* Nb4Rh4Sn3Sb in P-43m: SOGGA average DOS within approximately ±0.4 eV of the Fermi level 0.834 states/eV per atom